Relaxed structures from a DFT study of an adlayer of RhCp on Rh(100)

They can include metastable forms and reference structures, such as a clean host or a free molecule. Learned potentials proposed many of the starting structures, and made any amorphous part.

A slab (C45H45Rh134), relaxed in rev-vdW-DF2 with the first 75 atoms held:
224
Lattice="13.4753 0 0 0 13.4753 0 0 0 27.5" pbc="T T F"
Rh 0 0 6
Rh 2.695 0 6
Rh 5.39 0 6
Rh 8.085 0 6
Rh 10.78 0 6
Rh 0 2.695 6
Rh 2.695 2.695 6
Rh 5.39 2.695 6
Rh 8.085 2.695 6
Rh 10.78 2.695 6
Rh 0 5.39 6
Rh 2.695 5.39 6
Rh 5.39 5.39 6
Rh 8.085 5.39 6
Rh 10.78 5.39 6
Rh 0 8.085 6
Rh 2.695 8.085 6
Rh 5.39 8.085 6
Rh 8.085 8.085 6
Rh 10.78 8.085 6
Rh 0 10.78 6
Rh 2.695 10.78 6
Rh 5.39 10.78 6
Rh 8.085 10.78 6
Rh 10.78 10.78 6
Rh 1.348 1.348 7.906
Rh 4.043 1.348 7.906
Rh 6.738 1.348 7.906
Rh 9.433 1.348 7.906
Rh 12.128 1.348 7.906
Rh 1.348 4.043 7.906
Rh 4.043 4.043 7.906
Rh 6.738 4.043 7.906
Rh 9.433 4.043 7.906
Rh 12.128 4.043 7.906
Rh 1.348 6.738 7.906
Rh 4.043 6.738 7.906
Rh 6.738 6.738 7.906
Rh 9.433 6.738 7.906
Rh 12.128 6.738 7.906
Rh 1.348 9.433 7.906
Rh 4.043 9.433 7.906
Rh 6.738 9.433 7.906
Rh 9.433 9.433 7.906
Rh 12.128 9.433 7.906
Rh 1.348 12.128 7.906
Rh 4.043 12.128 7.906
Rh 6.738 12.128 7.906
Rh 9.433 12.128 7.906
Rh 12.128 12.128 7.906
Rh 0 0 9.811
Rh 2.695 0 9.811
Rh 5.39 0 9.811
Rh 8.085 0 9.811
Rh 10.78 0 9.811
Rh 0 2.695 9.811
Rh 2.695 2.695 9.811
Rh 5.39 2.695 9.811
Rh 8.085 2.695 9.811
Rh 10.78 2.695 9.811
Rh 0 5.39 9.811
Rh 2.695 5.39 9.811
Rh 5.39 5.39 9.811
Rh 8.085 5.39 9.811
Rh 10.78 5.39 9.811
Rh 0 8.085 9.811
Rh 2.695 8.085 9.811
Rh 5.39 8.085 9.811
Rh 8.085 8.085 9.811
Rh 10.78 8.085 9.811
Rh 0 10.78 9.811
Rh 2.695 10.78 9.811
Rh 5.39 10.78 9.811
Rh 8.085 10.78 9.811
Rh 10.78 10.78 9.811
Rh 4.037 1.33 11.723
Rh 6.73 1.341 11.732
Rh 9.444 1.323 11.707
Rh 12.134 1.343 11.714
Rh 1.335 1.351 11.736
Rh 1.351 4.04 11.731
Rh 4.048 4.038 11.711
Rh 12.129 4.04 11.719
Rh 6.733 4.059 11.714
Rh 9.44 4.061 11.693
Rh 1.333 6.72 11.735
Rh 9.446 6.744 11.704
Rh 12.124 6.732 11.739
Rh 4.052 6.752 11.726
Rh 6.746 6.75 11.725
Rh 9.436 9.434 11.742
Rh 12.141 9.409 11.722
Rh 4.042 9.453 11.736
Rh 1.36 12.139 11.727
Rh 4.061 12.135 11.749
Rh 6.744 12.133 11.745
Rh 9.407 12.116 11.725
Rh 12.128 12.133 11.714
Rh 1.354 9.419 11.76
Rh 6.734 9.443 11.763
Rh 5.403 2.728 13.534
Rh 8.137 2.713 13.501
Rh 8.079 5.398 13.544
Rh 10.802 10.739 13.548
Rh 5.373 0.042 13.625
Rh 0.029 2.669 13.591
Rh 2.694 2.697 13.553
Rh 10.758 2.716 13.561
Rh 0.021 5.341 13.607
Rh 2.686 5.357 13.587
Rh 5.421 5.372 13.587
Rh 0.06 8.088 13.625
Rh 2.72 8.093 13.591
Rh 5.398 8.052 13.626
Rh 8.094 8.083 13.567
Rh 10.73 8.084 13.634
Rh 0.005 10.805 13.559
Rh 2.669 10.794 13.57
Rh 8.126 10.784 13.631
Rh 10.758 13.454 13.592
Rh 0.016 0.012 13.653
Rh 2.68 0.022 13.672
Rh 8.09 0.051 13.675
Rh 10.737 5.395 13.656
Rh 5.379 10.812 13.694
Rh 3.982 6.626 15.325
Rh 12.115 3.998 15.355
Rh 12.111 12.131 15.377
Rh 11.809 1.335 15.511
Rh 4.146 1.403 15.488
C 8.588 2.428 15.517
Rh 9.384 6.692 15.511
Rh 12.066 6.675 15.482
H 5.769 8.616 15.543
C 5.479 9.695 15.523
C 6.486 10.745 15.526
Rh 9.527 12.111 15.498
Rh 3.945 12.169 15.535
C 8.029 1.066 15.616
H 1.611 8.668 15.597
H 7.574 10.484 15.575
H 6.944 0.972 15.71
C 0.668 8.089 15.674
H 7.925 3.278 15.761
H 1.21 10.653 15.765
H 0.988 1.929 15.907
H 12.563 9.646 15.942
H 5.298 4.145 15.984
H 1.447 6.013 16.05
C 9.887 2.419 16.244
H 2.648 3.801 16.201
H 6.615 5.969 16.207
C 12.935 8.676 16.247
H 10.472 9.708 16.238
C 0.679 6.748 16.281
H 1.707 13.201 16.285
C 4.415 10.136 16.433
C 5.978 11.791 16.447
C 8.881 0.303 16.538
C 4.813 3.307 16.488
C 0.166 2.18 16.58
C 3.395 3.136 16.621
H 10.277 3.345 16.688
C 7.544 6.281 16.678
H 7.374 8.529 16.678
H 3.567 9.525 16.715
C 1.524 11.038 16.737
H 6.559 12.659 16.741
C 10.444 10.62 16.838
C 10.035 1.154 16.884
H 0.655 4.314 16.893
C 7.94 7.637 16.917
C 2.073 12.376 16.905
C 13.381 3.537 17.043
C 5.45 2.245 17.191
H 8.542 4.348 17.235
C 8.563 5.43 17.206
C 4.888 11.252 17.197
H 6.52 2.113 17.313
H 2.812 7.756 17.262
C 12.447 7.882 17.315
C 3.163 1.973 17.412
C 13.225 6.686 17.358
C 3.567 6.983 17.446
H 12.638 10.886 17.401
C 11.628 11.311 17.376
H 8.373 13.339 17.404
C 13.021 1.27 17.485
H 13.267 0.212 17.563
C 9.2 7.62 17.573
H 8.331 10.591 17.599
C 9.322 11.046 17.61
C 4.438 1.406 17.736
H 2.194 1.601 17.722
C 9.597 6.253 17.737
H 10.52 1.017 17.844
H 5.407 8.249 17.794
H 9.727 8.502 17.914
H 2.235 5.232 18.009
C 4.874 7.322 17.982
H 11.667 8.164 18.013
C 1.509 10.393 17.96
C 3.192 5.737 18.104
H 13.144 5.901 18.101
H 10.501 5.896 18.221
H 1.212 9.365 18.159
H 4.496 11.584 18.155
H 4.61 0.516 18.335
C 12.663 3.392 18.305
C 2.28 12.519 18.341
C 11.172 12.038 18.541
C 12.46 2.059 18.565
C 9.816 11.866 18.692
C 5.28 6.31 18.836
H 12.329 4.208 18.946
C 4.236 5.33 18.913
H 2.594 13.413 18.87
C 1.962 11.326 18.956
H 11.827 12.606 19.201
H 11.945 1.657 19.437
H 6.23 6.267 19.368
H 4.266 4.417 19.507
H 9.2 12.294 19.483
H 2.033 11.119 20.024

A slab (C50H50Rh135), relaxed in rev-vdW-DF2 with the first 75 atoms held:
235
Lattice="13.4753 0 0 0 13.4753 0 0 0 27.5" pbc="T T F"
Rh 0 0 6
Rh 2.695 0 6
Rh 5.39 0 6
Rh 8.085 0 6
Rh 10.78 0 6
Rh 0 2.695 6
Rh 2.695 2.695 6
Rh 5.39 2.695 6
Rh 8.085 2.695 6
Rh 10.78 2.695 6
Rh 0 5.39 6
Rh 2.695 5.39 6
Rh 5.39 5.39 6
Rh 8.085 5.39 6
Rh 10.78 5.39 6
Rh 0 8.085 6
Rh 2.695 8.085 6
Rh 5.39 8.085 6
Rh 8.085 8.085 6
Rh 10.78 8.085 6
Rh 0 10.78 6
Rh 2.695 10.78 6
Rh 5.39 10.78 6
Rh 8.085 10.78 6
Rh 10.78 10.78 6
Rh 1.348 1.348 7.906
Rh 4.043 1.348 7.906
Rh 6.738 1.348 7.906
Rh 9.433 1.348 7.906
Rh 12.128 1.348 7.906
Rh 1.348 4.043 7.906
Rh 4.043 4.043 7.906
Rh 6.738 4.043 7.906
Rh 9.433 4.043 7.906
Rh 12.128 4.043 7.906
Rh 1.348 6.738 7.906
Rh 4.043 6.738 7.906
Rh 6.738 6.738 7.906
Rh 9.433 6.738 7.906
Rh 12.128 6.738 7.906
Rh 1.348 9.433 7.906
Rh 4.043 9.433 7.906
Rh 6.738 9.433 7.906
Rh 9.433 9.433 7.906
Rh 12.128 9.433 7.906
Rh 1.348 12.128 7.906
Rh 4.043 12.128 7.906
Rh 6.738 12.128 7.906
Rh 9.433 12.128 7.906
Rh 12.128 12.128 7.906
Rh 0 0 9.811
Rh 2.695 0 9.811
Rh 5.39 0 9.811
Rh 8.085 0 9.811
Rh 10.78 0 9.811
Rh 0 2.695 9.811
Rh 2.695 2.695 9.811
Rh 5.39 2.695 9.811
Rh 8.085 2.695 9.811
Rh 10.78 2.695 9.811
Rh 0 5.39 9.811
Rh 2.695 5.39 9.811
Rh 5.39 5.39 9.811
Rh 8.085 5.39 9.811
Rh 10.78 5.39 9.811
Rh 0 8.085 9.811
Rh 2.695 8.085 9.811
Rh 5.39 8.085 9.811
Rh 8.085 8.085 9.811
Rh 10.78 8.085 9.811
Rh 0 10.78 9.811
Rh 2.695 10.78 9.811
Rh 5.39 10.78 9.811
Rh 8.085 10.78 9.811
Rh 10.78 10.78 9.811
Rh 4.047 1.337 11.728
Rh 6.732 1.34 11.72
Rh 12.136 1.344 11.723
Rh 1.364 1.35 11.739
Rh 9.425 1.361 11.726
Rh 4.051 4.039 11.723
Rh 6.754 4.045 11.739
Rh 9.437 4.032 11.728
Rh 12.122 4.035 11.721
Rh 1.339 4.056 11.726
Rh 1.351 6.727 11.728
Rh 4.037 6.73 11.72
Rh 9.441 6.734 11.723
Rh 12.144 6.74 11.739
Rh 6.73 6.751 11.726
Rh 1.356 9.429 11.723
Rh 4.059 9.436 11.739
Rh 6.742 9.422 11.728
Rh 9.427 9.425 11.72
Rh 12.12 9.446 11.726
Rh 1.342 12.12 11.72
Rh 4.034 12.142 11.726
Rh 6.746 12.124 11.723
Rh 9.449 12.131 11.739
Rh 12.132 12.117 11.728
Rh 10.784 0.028 13.559
Rh 0.034 2.693 13.564
Rh 2.699 2.724 13.559
Rh 5.329 2.659 13.612
Rh 10.741 2.684 13.584
Rh 2.656 5.379 13.583
Rh 5.424 5.388 13.563
Rh 8.089 5.419 13.559
Rh 10.719 5.354 13.612
Rh 2.634 8.049 13.611
Rh 0.004 8.114 13.559
Rh 8.046 8.074 13.583
Rh 10.814 8.083 13.564
Rh 8.024 10.744 13.612
Rh 2.729 10.778 13.564
Rh 5.394 10.809 13.559
Rh 13.436 10.769 13.583
Rh 13.414 13.44 13.612
Rh 5.351 13.464 13.583
Rh 8.119 13.473 13.563
Rh 8.095 2.664 13.713
Rh 0.01 5.36 13.714
Rh 5.401 8.055 13.713
Rh 10.79 10.75 13.713
Rh 2.705 13.445 13.714
H 0.194 0.391 15.406
C 6.583 2.449 15.377
H 5.588 3.092 15.404
C 11.971 5.141 15.377
H 10.975 5.782 15.406
C 3.887 7.838 15.376
H 2.891 8.48 15.405
C 9.277 10.533 15.377
H 8.282 11.176 15.405
C 1.191 13.226 15.377
Rh 9.565 1.192 15.627
H 2.167 1.719 15.627
Rh 12.173 1.976 15.556
Rh 1.48 3.888 15.627
H 7.561 4.416 15.627
Rh 4.089 4.673 15.555
Rh 6.87 6.583 15.627
H 12.948 7.109 15.627
Rh 9.479 7.367 15.557
Rh 12.26 9.277 15.627
H 4.864 9.806 15.626
Rh 1.393 10.061 15.555
Rh 4.176 11.974 15.627
H 10.256 12.5 15.627
Rh 6.784 12.759 15.556
C 2.306 0.627 15.683
C 7.699 3.324 15.682
C 13.087 6.017 15.683
C 5.003 8.714 15.682
C 10.394 11.408 15.683
C 6.648 1.258 16.29
C 12.038 3.949 16.289
C 3.953 6.647 16.289
C 9.343 9.342 16.29
C 1.258 12.034 16.289
H 4.117 2.211 16.48
H 9.509 4.908 16.488
H 1.423 7.6 16.482
H 6.813 10.298 16.484
H 12.204 12.992 16.488
C 8.518 2.689 16.705
C 0.431 5.383 16.706
C 5.822 8.08 16.705
C 11.213 10.773 16.706
C 3.126 13.469 16.706
H 5.749 1.082 16.9
H 11.139 3.774 16.901
H 3.054 6.471 16.9
H 8.444 9.166 16.901
H 0.359 11.859 16.901
C 7.889 1.459 17.05
C 3.779 3.07 17.047
C 13.279 4.151 17.049
C 5.194 6.848 17.049
C 1.084 8.459 17.048
C 10.584 9.543 17.049
C 6.474 11.158 17.05
C 2.499 12.236 17.049
C 11.864 0.376 17.052
C 9.169 5.768 17.053
H 3.792 0.525 17.382
H 9.185 3.22 17.381
H 1.097 5.914 17.382
H 6.489 8.611 17.381
H 11.879 11.304 17.382
C 10.491 0.523 17.522
C 2.408 3.217 17.52
C 7.796 5.915 17.523
C 13.188 8.607 17.521
C 5.102 11.304 17.521
H 1.78 2.328 17.618
H 7.169 5.025 17.619
H 12.56 7.717 17.618
H 4.475 10.414 17.618
H 9.864 13.109 17.619
H 0.302 1.211 17.808
C 12.689 1.246 17.798
C 4.606 3.94 17.792
H 5.694 3.905 17.8
C 9.993 6.639 17.799
H 11.081 6.604 17.809
C 1.911 9.329 17.794
H 2.999 9.293 17.802
C 7.3 12.028 17.796
H 8.387 11.993 17.805
H 8.055 0.951 17.993
H 13.446 3.642 17.992
H 5.361 6.34 17.992
H 10.751 9.034 17.992
H 2.666 11.728 17.991
C 10.57 1.45 18.655
C 2.489 4.142 18.654
C 7.874 6.841 18.655
C 13.268 9.532 18.654
C 5.181 12.23 18.654
C 11.863 1.872 18.81
C 3.782 4.565 18.807
C 9.167 7.264 18.811
C 1.087 9.954 18.808
C 6.474 12.653 18.809
H 9.728 1.769 19.268
H 1.647 4.461 19.269
H 7.031 7.16 19.268
H 12.427 9.851 19.268
H 4.339 12.548 19.268
H 12.214 2.577 19.564
H 4.135 5.269 19.56
H 9.517 7.97 19.564
H 1.439 10.658 19.561
H 6.826 13.358 19.562
